First-principles data

formula & case & functional & remark & isotropic part of the ¹⁹⁷Au hyperfine tensor [MHz] & dipolar part T of the ¹⁹⁷Au hyperfine coupling (A∥ = a$_{iso}$ + 2T) [MHz] \\
\hline
silicon & H interstitial neighboring an Au substitutional, charge 0, spin 1, about Cs symmetry, nucleus: Au with 1 H at 1.71 Å and 4 Si at 2.36 to 2.55 Å, part of the defect and with the most spin & PBEsol on HSE06 geometries & transition-metal guests' couplings missed their lab check; the ground state is unsure; the orbital term is left out, and may be large & -10.8 & -7.07 \\